When Cr1 Ir3 Rh2 (space group Amm2, no. 38) is calculated with MACE-MPA-0 (machine-learned potential), the G_Hill is 158.2 GPa, the Young's modulus (Voigt–Reuss–Hill average) is 406.4 GPa, the Poisson's ratio νH in the Hill approximation is 0.284, the longitudinal acoustic velocity (polycrystalline average) is 5.611 km s⁻¹, the shear sound speed (polycrystalline) is 3.081 km s⁻¹ and the elastic-constant Debye temperature TD is 425.7 K.